Calculations on RbKZrCl6 (I-4) with DFT-LDA (remark: doubtful) yield a CBM effective mass of 2.17 m0. With optB86b-vdW, we obtain for hexagonal NaCaLuH₆ (P-6, hexagonal) (under biaxial strain of +1.6% in the (11-20) plane) a CBM effective mass of 1.09 m0. Calculations on ZnAsP (I212121) with r2SCAN meta-GGA yield a CBM effective mass of 0.23 m0. Calculations on rhombohedral PbB₂ZrO₆ (R-3, rhombohedral) with DFT (PBEsol) yield a CBM effective mass of 0.78 m0. Calculations on rhombohedral NiPtF₆ (R-3, rhombohedral) with HISS yield a CBM effective mass of 3.26 m0. Calculations on rhombohedral C₅N₄ (R3c, rhombohedral) (under biaxial strain of +3% in the (11-20) plane) with r²SCAN+D3(BJ) (remark: doubtful) yield a CBM effective mass of 2.23 m0. Calculations on C6H4BrNO (P21/c) (at 6 GPa) with rVV10 yield a CBM effective mass of 2.37 m0. Calculations on C4H6N2Te3 (P21/c) with mBEEF yield a CBM effective mass of 3.05 m0.